DFT results

| Compound | Space group | Theory | Result |
|---|---|---|---|
| C<sub>5</sub>H<sub>11</sub>ClN<sub>4</sub>O | P2<sub>1</sub> | r2SCAN+rVV10 | m<sub>h</sub>* along b 12 m_0; m<sub>h</sub>* at 3° from [101] 13 m_0; m<sub>h</sub>* at 17° from [10−1] 14 m_0 |
| Sr<sub>2</sub>NdTaO<sub>6</sub> | P2<sub>1</sub>/c | DFT (r2SCAN) | m<sub>h</sub>* at 26° from [101] 4.8 m_0; m<sub>h</sub>* along b 5.5 m_0; m<sub>h</sub>* at 9° from [10−1] 7.2 m_0 |
| C<sub>12</sub>H<sub>16</sub>N<sub>2</sub>O<sub>5</sub>S | P-1 | r2SCAN+rVV10 | hole mass along the a-axis 4.2 m_0 |
| Bi(SO4)F | C2/m | DFT (r2SCAN) | m<sub>h</sub>* at 10° from [101] 1.2 m_0; m<sub>h</sub>* along b 1.5 m_0; m<sub>h</sub>* at 9° from [10−1] 11 m_0 |
| C<sub>16</sub>H<sub>13</sub>NO<sub>4</sub>S | P-1 | r2SCAN+rVV10 | effective mass of holes at 9° to the b-axis 4.6 m_0; effective hole mass along a direction tilted 9° from the normal to the a–b plane 10 m_0; hole effective mass perpendicular to the bc plane 48 m_0 |
| CsRb<sub>2</sub>At<sub>3</sub> | P-3m1 | r2SCAN+rVV10 | effective hole mass parallel to the ab plane 2.2 m_0; hole mass parallel to the c-axis 2.5 m_0 |
| Cs<sub>2</sub>NiCrS<sub>4</sub> | Fddd | r2SCAN+rVV10 | hole mass along the a-axis 1.1 m_0; m<sub>h</sub>* along b 3.4 m_0 |
| C<sub>18</sub>H<sub>15</sub>Cl<sub>3</sub>O<sub>2</sub> | P-1 | r2SCAN+rVV10 | m<sub>h</sub>* along b 1.4 m_0; hole eff. mass (15° from a) 16 m_0; effective hole mass along a direction tilted 13° from the normal to the a–b plane 20 m_0 |
| huntite-type YAl<sub>3</sub>(BO<sub>3</sub>)<sub>4</sub> | - | DFT (r2SCAN) | effective hole mass parallel to the ab plane 32 m_0 |
| PbCo2(HPO3)3 | Cm | r2SCAN+U | m<sub>h</sub>* along b 5.1 m_0 |
| Cs2LiVS4 | Fddd | r2SCAN+rVV10 | hole mass along the a-axis 1.5 m_0; m<sub>h</sub>* along b 2.7 m_0; hole mass parallel to the c-axis 6.1 m_0 |
| Na<sub>3</sub>HoEr<sub>2</sub>Te<sub>6</sub> | C2/m | r2SCAN+rVV10 | m<sub>h</sub>* along b 0.36 m_0; hole mass along the a-axis 0.36 m_0; effective mass of holes along c* 2.5 m_0 |
| IrTa(PO4)3 | P1 | DFT (r2SCAN) | m<sub>h</sub>* at 13° from [10−1] 6.6 m_0; effective mass of holes at 12° to the b-axis 8.8 m_0; m<sub>h</sub>* at 8° from [1−11] 39 m_0 |
| RbTlCoBr<sub>4</sub> | P2<sub>1</sub>/m | r2SCAN+U+rVV10 | m<sub>h</sub>* along b 5.7 m_0; hole eff. mass (8° from a) 7.8 m_0; effective hole mass along a direction tilted 8° from the normal to the a–b plane 12 m_0 |
| Li<sub>3</sub>Sc<sub>3</sub>TiS<sub>8</sub> | R-3m | DFT (r2SCAN) | effective hole mass parallel to the ab plane 0.45 m_0; hole mass parallel to the c-axis 3.7 m_0 |
| LiPm2FeO6 | R-3 | r2SCAN+U | effective hole mass parallel to the ab plane 3.6 m_0; hole mass parallel to the c-axis 0.83 m_0 |
| CaMnP2O7 | P-1 | r2SCAN+U | m<sub>h</sub>* at 10° from [11−1] 26 m_0; m<sub>h</sub>* at 26° from [1−11] 43 m_0 |
| K<sub>3</sub>LuSi<sub>3</sub>O<sub>9</sub> | Pmn2<sub>1</sub> | DFT (r2SCAN) | m<sub>h</sub>* along b 6.8 m_0; hole mass parallel to the c-axis 17 m_0; hole mass along the a-axis 41 m_0 |
| TaMoO4 | I41md | r2SCAN+U | effective hole mass parallel to the ab plane 1.8 m_0; hole mass parallel to the c-axis 0.91 m_0 |
| FrCuUTe<sub>3</sub> | Cmcm | r2SCAN+rVV10 | hole mass parallel to the c-axis 1.2 m_0; hole mass along the a-axis 18 m_0; m<sub>h</sub>* along b 47 m_0 |
| CsIr(SO<sub>4</sub>)<sub>2</sub> | C2/m | DFT (r2SCAN) | m<sub>h</sub>* along b 1.1 m_0; hole mass parallel to the c-axis 10 m_0 |
| K2PbO3 | P63/mcm | DFT (r2SCAN) | effective hole mass parallel to the ab plane 7.3 m_0 |
| GdAtBr<sub>2</sub> | C2/m | r2SCAN+rVV10 | effective hole mass m<sub>h</sub> parallel to [101] 0.84 m_0; m<sub>h</sub>* along b 3.1 m_0; m<sub>h</sub>* at 3° from [10−1] 4.8 m_0 |
| Ag<sub>3</sub>TaF<sub>8</sub> | C2/c | DFT (r2SCAN) | hole effective mass m<sub>h</sub>* at 3° from [001] 9.0 m_0; m<sub>h</sub>* (3° from a*) 9.1 m_0; m<sub>h</sub>* along b 16 m_0 |
| Cs<sub>2</sub>HBO<sub>2</sub> | Cmc2<sub>1</sub> | DFT (r2SCAN) | m<sub>h</sub>* along b 9.7 m_0; hole mass parallel to the c-axis 10 m_0 |
| Ca<sub>2</sub>Ag<sub>3</sub>Cl<sub>8</sub> | C2/m | r2SCAN+rVV10 | m<sub>h</sub>* along b 7.9 m_0; m<sub>h</sub>* (17° from a*) 9.6 m_0; hole effective mass m<sub>h</sub>* at 17° from [001] 31 m_0 |
| Cu<sub>2</sub>PS<sub>5</sub> | P1 | r2SCAN+rVV10 | hole eff. mass (15° from a) 1.5 m_0; m<sub>h</sub>* at 15° from [111] 1.6 m_0; m<sub>h</sub>* at 16° from [01−1] 5.9 m_0 |
| SrGa<sub>2</sub>NpBr<sub>8</sub> | P2/m | r2SCAN+rVV10 | hole effective mass m<sub>h</sub>* at 3° from [001] 1.3 m_0; m<sub>h</sub>* (3° from a*) 4.6 m_0; m<sub>h</sub>* along b 7.4 m_0 |
| Li3MnFeO6 | C2 | r2SCAN+U | m<sub>h</sub>* at 4° from [10−1] 2.7 m_0; m<sub>h</sub>* along b 3.5 m_0; m<sub>h</sub>* at 6° from [101] 5.1 m_0 |
| LuOAt | P4/nmm | r2SCAN+rVV10 | effective hole mass parallel to the ab plane 0.35 m_0; hole mass parallel to the c-axis 7.0 m_0 |
| LiCoMnO<sub>4</sub> | Imma | r2SCAN+U | hole mass parallel to the c-axis 2.0 m_0; hole mass along the a-axis 2.5 m_0; m<sub>h</sub>* along b 6.1 m_0 |
| C<sub>12</sub>S<sub>2</sub>Cl<sub>10</sub> | C2/c | r2SCAN+rVV10 | effective hole mass m<sub>h</sub> parallel to [101] 2.1 m_0; m<sub>h</sub>* along b 3.7 m_0 |